First-principles data

formula  case  functional  remark  energy change from the stoichiometric interface (relative to O2 at 0 K, uncorrected) [eV per O removed]
MFM capacitor at V = 0 (film: Pca21 Hf0.5Zr0.5O2 (001), both electrodes: Mo (110))  8 cation planes thick, ordered alloy, bcc Mo strained to fit the film, abrupt single-domain model, polarization counted from cubic fluorite, with 1/2 O removed for each outermost cation at its top interface, polarized toward the top interface  LDA on r2SCAN+rVV10 geometries  not checked against measurements; includes any change in the interface's reconstruction  4.92
polar o-phase (Pca21) Hf0.5Zr0.5O2 (001) layer between two grounded Si-terminated CoSi2 (001) contacts  8 cation planes thick, ordered alloy, fluorite-type CoSi2 strained to fit the film, abrupt single-domain model, polarization counted from cubic fluorite, with 1 O removed for each outermost cation at its top interface, polarized away from the top interface  r2SCAN+rVV10  not checked against measurements; the electrode is strained by up to 5.1%; includes any change in the interface's reconstruction  4.01
MFM capacitor at V = 0 (film: Pca21 Hf0.5Zr0.5O2 (111), both electrodes: Ru (0001))  6 cation planes thick, ordered alloy, hcp Ru strained to fit the film, abrupt single-domain model, polarization counted from cubic fluorite, with 1 O removed for each outermost cation at its top interface, polarized away from the top interface  LDA on r2SCAN+rVV10 geometries  not checked against measurements; includes any change in the interface's reconstruction  4.33
TiN/o-Hf0.5Zr0.5O2/TiN stack in short circuit ((001)-oriented Pca2_1 film, Ti-terminated (111) electrodes)  8 cation planes thick, ordered alloy, rock-salt TiN strained to fit the film, abrupt single-domain model, polarization counted from cubic fluorite, with 1/6 O removed for each outermost cation at its top interface, polarized toward the top interface  spin-polarized r2SCAN+rVV10 on geometries relaxed without spin  not checked against measurements; the reference film became distorted at an interface; includes any change in the interface's reconstruction  6.62
MFM capacitor at V = 0 (film: Pca21 Hf0.5Zr0.5O2 (001), both electrodes: W (110))  8 cation planes thick, ordered alloy, bcc W strained to fit the film, abrupt single-domain model, polarization counted from cubic fluorite, with 1/6 O removed for each outermost cation at its top interface, polarized away from the top interface  r2SCAN+rVV10  not checked against measurements; includes any change in the interface's reconstruction  4.40